Computed values

[LAK on r²SCAN geometries] amorphous In-Ga-Zn-O (In:Ga:Zn = 10:1:1), O atom (neighbours In at 2.05 Å (which has 3 O), In at 2.08 Å (5 O), In at 2.12 Å (5 O); 2.66 Å from the defect) at an O vacancy holding one H (charge 0; as H on metal; the missing O was bonded to 3 In and 1 Ga; nearest metals Ga at 1.8 Å, In at 2.3 Å, In at 2.5 Å, In at 2.8 Å and In at 3.5 Å) (remark: a learned potential made the glass; it may ionize in a larger cell; this form is never the stable one in HSE06): net s spin on the atom (in its PAW sphere) = 0.007 electrons, net p spin on the atom (in its PAW sphere) = 0.074 electrons
[rev-vdW-DF2] bare (111)-oriented rhodium surface, ordered monolayer of the phosphonic acid C12H27O3P (R-PO(OH)2 → RPO3* + H2, R = dodecyl), coverage 4.6 molecules nm⁻², 2 per surface cell (remark: this kind of calculation missed its lab check; such tilts were far too large): mean tilt of the tails from the surface normal = 38.5 degrees
[r²SCAN+rVV10] amorphous Y2Si2O7, reaction Si-O + NH3 → Si-NH2 + H-O of one molecule with one Si-O bond, at one 1.64 Å bond picked as typical, with the attacked Si bonded to 4 O, and the leaving O to 1 Si and 2 Y at angles of 121° and 128° to the bond (remark: a learned potential made the glass): calculated gap of the cell at Γ (before the molecule comes) = 4.72 eV, calculated gap of the cell at Γ (with the molecule beside it, before it reacts) = 4.63 eV, calculated gap of the cell at Γ (in the product) = 4.58 eV
[HSE06 hybrid DFT] Si, substitutional bismuth atom neighboring a substitutional selenium atom (BiSi–SeSi), charge 0, spin 1/2, about C3v symmetry, nucleus: Si with 4 Si at 2.36 Å, 4.45 Å from the atom with the most spin, mean of 3 alike (remark: probably depends on the cell's size): net spin on the atom (in its Voronoi cell) = 0.002 electrons, net s spin on the atom (in its PAW sphere) = 0.001 electrons
[r2SCAN meta-GGA] amorphous In-Ga-Zn-O (In:Ga:Zn = 1:3:2), O atom (bonded to 1 In and 2 Ga; 3.31 Å from the defect) at interstitial H (charge -1; as a hydroxyl; nearest metals Zn at 2.7 Å, Ga at 2.7 Å, Ga at 2.9 Å, In at 2.9 Å and Ga at 3.2 Å) (remark: such values missed their lab check; a learned potential made the glass; metals trap two of the electrons, and in HSE06 such forms are almost never as stable as charge +1): quadrupole coupling C_Q of ¹⁷O = 5.07 MHz, field-gradient asymmetry η = 0.30
[HSE06 hybrid DFT] cubic Y2O3 (space group Ia-3), Ge on Y's site next to N on O's site, charge -1, spin 1/2, on the Y site with 6 O at a mean 2.28 Å, about C1 symmetry, nucleus: O with 3 Y at 2.19 to 2.20 Å, 2.9 Å from the atom with the most spin (remark: this charge is never the stable one): principal ¹⁷O hyperfine value (smallest in size) = -18.3 MHz, principal ¹⁷O hyperfine value (middle in size) = -18.3 MHz, principal ¹⁷O hyperfine value (largest in size) = -33.3 MHz, core-polarization part of the isotropic ¹⁷O hyperfine coupling = 3.73 MHz
[r²SCAN with semicore states] amorphous InGaZnO4 (cooled at 3 K/ps), O atom (bonded to 1 Ga and 2 Zn at 1.90 to 1.96 Å), defect-free, quenched sample 6 (remark: such values missed their lab check; a learned potential made the glass): quadrupole coupling C_Q of ¹⁷O = 4.76 MHz
[r²SCAN + harmonic transition-state theory] Si dangling bond bonded to two O atoms and one Si atom near the interface between SiO2 and Si(110), 1.4 Å into the amorphous SiO2 from interface 1, total charge 0, reaction: Si-F + H2O → Si-OH + HF (remark: one path at one site in one model; a route with other bond changes is lower; the products have a lower arrangement; only H's modes are counted, with one too many at the saddle; no tunnelling; not checked against measurements): kinetic isotope effect on the reverse rate, hydrogen over deuterium (at 125 °C) = 1.8, kinetic isotope effect on the reverse rate, hydrogen over deuterium (at 400 °C) = 1.3
[HSE06 ΔSCF on r²SCAN+rVV10 geometries] hydroxylated (111)-oriented slab of bixbyite In2O3 with 3.4 bridged OH groups per nm², O atom (in HO2; bonded to O, and to 2 In of the surface) of the adsorbed product of the step OH* + H2O2 → OOH* + H2O, areal coverage of 0.56 per square nanometer (remark: the product may have lower forms; less sure, as electrons probably drifted into a level that the hole pulls down): core-level O 1s binding energy (from the vacuum level of the adsorbate-free surface, calibrated to one measured line) = 536.49 eV, core-level O 1s binding-energy shift (relative to the substrate's own line) = 2.66 eV
[r²SCAN+rVV10 on rev-vdW-DF2 geometries] uncoated W2N(001) in the tetragonal β-Mo2N structure type, ordered monolayer of the amine C8H19N (R-NH2 → RNH2*, R = octyl), coverage 3.64 molecules nm⁻², 2 per surface cell (remark: not checked against measurements): work function of the uncoated surface = 3.92 eV
[RPBE//rev-vdW-DF2] reaction MoOCl4* → MoOCl3* + Cl* on Si-terminated tetragonal MoSi2(112) precovered with 6.5 CH3 per nm², A = 1.24 nm² (remark: the layer has a lower arrangement that the search missed; the barrier may be too high, as the path starts above the reactants' lowest state; the surface itself rearranges; the layer rearranges into a higher form than its reference, and a lower one may exist; may include a further rebuilding of the surface; any barrier to entering the layer is left out): energy of the transition state relative to the gas-phase reactant = 2.33 eV
[r²SCAN with semicore states] amorphous In-Ga-Zn oxide (In:Ga:Zn = 1:1:4), Zn atom (bonded to 4 O at 1.87 to 2.11 Å), defect-free, quenched sample 5 (remark: such values missed their lab check; a learned potential made the glass): quadrupole coupling C_Q of ⁶⁷Zn = -30.2 MHz
[a collision-limit estimate on r²SCAN-D4//PBE0-D3(BJ)] gas-phase reaction TiCp(OMe)3 → Ti(OMe)3 + Cp (remark: not checked against measurements): log10 of an upper bound on the high-pressure rate constant in s⁻¹ (200 °C) = -12.2, log10 of an upper bound on the high-pressure rate constant in s⁻¹ (300 °C) = -6.4, log10 of an upper bound on the high-pressure rate constant in s⁻¹ (400 °C) = -2.3
[r²SCAN+rVV10] glassy Nb2O5, reaction Nb-O + HCl → Nb-Cl + H-O of one molecule with one Nb-O bond, final state of the reaction at one typical site: 1.9 Å bond, attacked Nb with 6 O neighbors, leaving O with 3 Nb neighbors, angles to the bond 106° and 131° (remark: a learned potential made the glass; other bonds change too; the molecule falls apart with no barrier; the attacked bond doesn't fully break): distance from the attacked Nb to the leaving O = 2.21 Å, distance from the attacked Nb to the molecule's Cl = 2.48 Å, distance from the molecule's Cl to the transferred H = 2.94 Å, distance from the leaving O to the transferred H = 0.98 Å
[CCSD(T)//ωB97X-D3(BJ)] Al(CH3)Cl2 + HCl → AlCl3 + CH4 (gas-phase protonolysis): reaction enthalpy at 298 K = -140.7 kJ/mol
[optB88-vdW//rev-vdW-DF2] bond scission of adsorbed CHCHCCHCH2CHC that gives CCHCH2CHCCHC* and H* on platinum (111) (remark: not checked against measurements): reaction energy (each species adsorbed separately) = 0.33 eV
[harmonic transition-state theory on optB88-vdW//rev-vdW-DF2] reaction Al(CH3)2Cl* → Al(CH3)2* + Cl* on Al-terminated γ-TiAl(110) precovered with 7.3 Br per nm², A = 1.37 nm² (remark: the same calculation in rev-vdW-DF2 missed its lab check on clean surfaces' barriers; the surface itself rearranges; the layer has a lower arrangement that the search missed; may include a further rebuilding of the surface; may be too fast, as any rise to the separated fragments isn't counted): log10 of the forward rate constant in s⁻¹ (200 °C) = 6.3, log10 of the forward rate constant in s⁻¹ (300 °C) = 7.3, log10 of the forward rate constant in s⁻¹ (400 °C) = 8.0
[PBEsol on HSE06 geometries] rutile SnO2 (space group P42/mnm), Cd on Sn's site, charge +1, spin 3/2, about C1 symmetry, nucleus: Sn with 6 O at 2.01 to 2.11 Å, 2.11 Å from the atom with the most spin, mean of 2 alike (remark: another electronic state than HSE06's; the isotropic part lacks core polarization): isotropic ¹¹⁹Sn hyperfine coupling a = 82.6 MHz, axial ¹¹⁹Sn hyperfine coupling b (A∥ = a + 2b) = 0.88 MHz
[HISS] Si3≡Si• dangling bond near the HfO2/Si(001) interface, 0.7 Å into the Si from interface 2, the lower (001) face of Si against HfO2, total charge 0, reaction: Si• + H2S → Si-SH + H (remark: one path at one site in one model; the released atom ends up bonded, not free; the reactants have a lower arrangement; not checked against measurements): energy of the initial state relative to the neutral dangling bond alone and H2S in the gas = 0.40 eV
[r2SCAN meta-GGA] F-43m AlSb containing 2.7×10²⁰ cm⁻³ of Mg_Al defects (1.56% of Al sites), neutral dopant repeated periodically, cell clamped at the dopant-free r2SCAN+rVV10 lattice, SO coupling ignored (remark: not checked against measurements): Fermi level below the valence band edge = 0.105 eV, Fermi level below the conduction band edge = 1.552 eV
[ωB97M-V/SMD//B3LYP-D4] aqueous cleavage of the Si-P bond of SiF3-PH2 (a cluster model of phosphorus-doped silicon) by F⁻, 1 M etchant, 3 more waters treated explicitly, associative channel (remark: this method missed its lab check; no saddle was found, so a constrained structure stands in for it): electronic energy of the first transition state relative to the separated reactants (Si-F forms) = -24.0 kJ/mol
[RPBE on rescaled r²SCAN geometries] TiN (space group Fm-3m), brittle cleavage along a (100) sheet of Fe solutes occupying Ti lattice sites, 1 Fe per 4 primitive 2D cells (2.79 nm⁻²), neutral cell, cleavage plane between layers 2.12 Å apart, both faces expose Ti and N (remark: not checked against measurements): change in the relaxed work of separation per Fe atom (its segregation energy from the crystal to the new surface, negative if it embrittles) = -0.19 eV, relative change in the relaxed work of separation (from the pure crystal's) = -4.1 %, relaxed work of separation (both faces together) = 1.96 J/m²
[HSE06 hybrid DFT] MgO, fluorine substituting for oxygen neighboring scandium substituting for magnesium (FO–ScMg), charge +1, spin 1/2, about C2v symmetry, nucleus: Sc with 5 O at 2.12 to 2.20 Å and 1 F at 2.26 Å, part of the defect and with the most spin (remark: not checked against measurements; the sign means little, as η is near 1): quadrupole coupling eQVzz/h of ⁴⁵Sc = -13.4 MHz, field-gradient asymmetry η = 1
[BEEF-vdW on rev-vdW-DF2 geometries] bare (0001)-oriented rhenium surface, ordered monolayer of the carboxylic acid C11H5F17O2 (R-COOH → RCOO* + ½ H2, R = 1H,1H,2H,2H-perfluorodecyl), coverage 3.05 molecules nm⁻², 1 per surface cell (remark: not checked against measurements): reaction energy per molecule (from the uncoated surface and the gas, negative if favourable) = -1.87 eV, work function of the uncoated surface = 5.23 eV